Calculated properties

At the rev-vdW-DF2 level, an ordered monolayer of the thiol C12H26S (R-SH → RS* + ½ H2, R = dodecyl) on bare Pd(111) (5.09 molecules per nm², 1 per cell) (remark: this kind of calculation missed its lab check; r2SCAN+rVV10's magnetism here may be an artefact; such changes were mostly too negative) shows a change in work function on coating of -1.95 eV. According to HSE06 ΔSCF on r²SCAN+rVV10 geometries, a surface O atom (bonded to Si, and to P of the adsorbate; 0.6 Å below the adsorbate-free surface's top heavy atom; one of 2 alike) beside the adsorbed product of the step O-H* + O-POCl2* → (O)2POCl* + HCl (earlier: POCl3 binds at O-H and loses Cl as HCl) on amorphous SiO2 with a surface OH density of 4.1 nm⁻² (at a coverage of 0.69/nm²) (remark: its lab check passed, but had no case like this; one small patch, and a learned potential made the glass; the surface is metastable, as it has a lower form; the product may have lower forms) has a core-level O 1s binding energy (from the vacuum level of the adsorbate-free surface, calibrated to one measured line) of 539.33 eV and a core-level O 1s binding-energy shift (relative to the substrate's own line) of 1.16 eV. According to HISS, a pair made of yttrium at the zirconium position and hydrogen in an interstitial position in ZrHfO4 (Pc) (total spin moment of 0 μB in the 0 charge state and 1 μB in the -1 charge state) (remark: one charge is never the lowest (negative U); such values missed their lab check) has a vertical photoionization energy (electron release from charge -1) of 1.54 eV. According to binary-encounter-Bethe (BEB) theory on G0W0 levels//ωB97X-D3(BJ), gaseous Sb(CF3) (name: (trifluoromethyl)antimony) (remark: not checked against measurements) has an electron-impact ionization rate coefficient (Maxwellian electrons, kT = 2 eV) of 3.3e-16 m³/s, an electron-impact ionization rate coefficient (Maxwellian electrons, kT = 3 eV) of 2.2e-15 m³/s, an electron-impact ionization rate coefficient (Maxwellian electrons, kT = 5 eV) of 1.3e-14 m³/s and an electron-impact ionization rate coefficient (Maxwellian electrons, kT = 10 eV) of 6.2e-14 m³/s. At the r²SCAN molecular dynamics level, one impact of a neutral 25 eV Ar atom on HfO2(-111) (monoclinic, clean surface) (θ = 55°, impact parameters 1.80 Å to Hf at 1.2 Å below the top and 1.58 Å to O at 0.4 Å below the top, T = 0 K, depth z positive into the slab from the highest host atom, z < 0 above it) (remark: one trajectory, not a mean) shows a kinetic energy of the projectile (at 1.2 fs) of 25.03 eV, a kinetic energy of the projectile (at 7.1 fs) of 25.04 eV, a kinetic energy of the projectile (at 13 fs) of 25.04 eV, a kinetic energy of the projectile (at 18.9 fs) of 25.04 eV, a kinetic energy of the projectile (at 24.8 fs) of 24.81 eV and a kinetic energy of the projectile (at 30.8 fs) of 23.43 eV. According to TASK on r²SCAN geometries, MgZnO2 (Pmc21) with W on 12.5% of the Zn sites (2.6×10²¹ cm⁻³) (ordered alloy, periodic array of neutral dopants, at the undoped r2SCAN lattice, site symmetry m, no spin-orbit coupling) (remark: not checked against measurements; the host is distorted throughout the cell; another form is close in energy, and other methods may prefer it; the valence band edge is ill-defined) has a calculated mean energy of the minority-spin impurity band in the gap (above the valence band edge) of 1.80 eV, a calculated bottom of the minority-spin impurity band in the gap (above the valence band edge) of 1.38 eV, a calculated top of the minority-spin impurity band in the gap (above the valence band edge) of 1.98 eV, a filling of the minority-spin impurity band in the gap of 100 %, a share on W of the minority-spin impurity band in the gap of 2 % and a share on W's neighbors of the minority-spin impurity band in the gap of 2 %. At the r²SCAN+rVV10 level, an O dangling bond (backed by one Si) near the interface of SiO2 on Si(001) (model 3) (5.3 Å into the amorphous SiO2 from interface 1, total charge 0, reaction: O-H + H′2 → O-H′ + HH′) (remark: one path at one site in one model; the products have a lower arrangement; the same calculation in HSE06 missed its lab check) shows a reverse barrier of 2.80 eV and a reaction energy (final less initial state) of -0.06 eV. According to RPBE on r²SCAN geometries, zinc at the niobium position in NbC (Fm-3m) (remark: not checked against measurements; the ideal crystal is unstable in this method) has a solution energy (against bulk Zn and bulk Nb) of 3.88 eV. According to rev-vdW-DF2, gaseous Cr(C9H10S)(CO)3 (C9H10S has SMILES CC1SCc2ccccc21) (from the crystal with space group P21, 2 formula units per primitive cell) has a dipole moment of 6.36 D, a lowest harmonic wavenumber of 24 cm-1 and a mean Cr-C bond length of 2.080 Å. According to optB88-vdW//rev-vdW-DF2, Al(CH3)3(ads) → Al(CH3)2(ads) + CH3(ads) on Al-covered Ru(10-15), initial Al coverage 5.9 atoms nm⁻² (supercell area of 1.35 nm²) (remark: the same calculation in rev-vdW-DF2 missed its lab check on clean surfaces' barriers; an adsorbed state may be short-lived; it may split as it lands; no saddle, as the path falls straight to the products; further bonds break past the saddle) has an energy of the proposed path's top above the adsorbed reactant of 0.13 eV. According to DFT (r2SCAN), an O atom (bonded to 3 In and 1 Ga; 2.64 Å from the defect) at interstitial H (charge +1; as a hydroxyl; nearest metals Ga at 2.5 Å, In at 2.6 Å, Ga at 2.6 Å, In at 2.7 Å and In at 2.8 Å) in amorphous mixed oxide of indium, gallium and zinc in the atomic proportions 3:2:1 (remark: not checked against measurements; a learned potential made the glass; without the cell's charged background, about 0.2 eV higher per unit of positive charge; with the core hole its sign may differ) has an initial-state O 1s binding-energy shift (relative to its element's mean in the defect-free film) of 0.52 eV and an initial-state O 1s binding-energy shift (relative to the same atom without the defect) of 0.15 eV. According to DFT (r2SCAN), CdS (F-43m) (tensile loading in the [110] direction, uniaxial stress state) has a transverse strain (along [001], at 15% tensile strain) of -15.3 %, a transverse strain (along [001], at 17.5% tensile strain) of -18.5 %, a transverse strain (along [001], at 20% tensile strain) of -21.8 % and a transverse strain (along [001], at 22.5% tensile strain) of -25.5 %. According to DFT (r2SCAN), migration of the zirconium interstitial in hafnon (HfSiO4) (path: the lowest for long-range travel along one line, charge +2) (remark: not checked against measurements) has a migration barrier at a hydrostatic volume change of -1.5% of 0.273 eV, a migration barrier at a hydrostatic volume change of +1.5% of 0.203 eV, a migration barrier at -2% biaxial strain in the (001) plane of 0.247 eV, a migration barrier at +2% biaxial strain in the (001) plane of 0.264 eV, a migration barrier at -1% strain under uniaxial stress along [100] in the most favourable orientation of 0.212 eV and a migration barrier at +1% strain under uniaxial stress along [100] in the most favourable orientation of 0.224 eV. At the RPBE//rev-vdW-DF2 level, the reaction Ru(Me-amd)2(CO)2* → Ru(Me-amd)2(CO)* + CO* on Al-terminated RuAl(100) precovered with 22.3 Ru per nm² (1.61 nm² cell, Me-amd: N,N'-dimethylacetamidinate) (remark: the program warned about an electronic state; the search may have missed a lower arrangement of the layer; it binds differently on the clean surface) shows an energy of the transition state less that on the clean surface, both relative to the gas of -3.61 eV. At the hybrid DFT (HSE06) level, an As vacancy with added H near the interface of Al2O3 on cation-terminated In0.5Ga0.5As(001) (2.0 Å into the In0.5Ga0.5As from interface 1, the upper cation-terminated (001) face of In0.5Ga0.5As against Al2O3) (remark: one site in one model; includes a wider rearrangement of the stack; not checked against measurements) shows a passivation reaction energy (negative if exothermic) exchanging atoms with H2 molecules (Fermi level at mid-gap of In0.5Ga0.5As) of 0.19 eV. At the r²SCAN molecular dynamics level, the recoil ejection of MoBr from the surface of clean Mo(110) + 3.6 Br/nm² (collective kick of the MoBr unit (shared ligands in) along the surface normal, outward, 10 Mo–Mo and 2 Br–Mo bonds to the surface, Mo at −2.07 Å relative to the highest atom, 0.84 nm² cell, 0 K, one 9.744 eV trajectory) shows a rise of the MoBr (at 16.39 fs) of 0.520 Å, a rise of the MoBr (at 34.19 fs) of 1.04 Å, a rise of the MoBr (at 53.6 fs) of 1.54 Å, a rise of the MoBr (at 75.13 fs) of 2.03 Å, a rise of the MoBr (at 99.18 fs) of 2.50 Å and a rise of the MoBr (at 130.12 fs) of 3.01 Å.